| formula | system | method | remark | log10(R_Mo(110)/R_SiO<sub>2</sub>) for uptake at 150 °C | log10(R_Mo(110)/R_SiO<sub>2</sub>) for uptake at 250 °C |
|---|---|---|---|---|---|
| bare Mo(110) versus amorphous SiO2 with 4.1 OH per nm² | initial uptake of Mo(CO)6 after the inhibitor methanesulfonic acid (100 Pa; a layer with a one-molecule gap in each cell wherever it stays), precursor at 10 Pa | transition-state theory on r2SCAN+rVV10 (no better than guessing on published processes) | this method missed its lab check on sticking probabilities; first steps on ideal surfaces, not a film's selectivity; one patch of a glass that a learned potential made; the slab has a lower form; this approach missed its lab check on selectivity; uptake on Mo(110) may be too low | -3.2 | -3.4 |